DFT results

PBE gives Mg2O4Si (No. 55) (at 7.5 GPa) a H − H(Pnma) of 107.6 meV per atom. PET-MAD-S 1.6 (machine-learned potential) gives PtSi (No. 225) (at 12 GPa) a H − H(Pnma) of 424.6 meV per atom. r2SCAN gives PdSi (No. 225) (at 1.5 GPa) (remark: doubtful: it includes the strain energy of another functional's geometry) a H − H(Pnma) of 496.8 meV per atom.